First-principles data

| Compound | Space group | Case | Theory | dNN(Y–P) at q = 0 [Å] | off-center distance of the Y dopant, charge state 0 [Å] |
|---|---|---|---|---|---|
| InAlP2 | P-4m2 | Y_Al | HSE06 hybrid DFT | 2.67 | 0.01 |